At the revPBE level, a (111)-oriented film of NiSi$_{2}$ (nickel disilicide) (thickness: approx. 12 Å) shows a work function of 4.39 eV.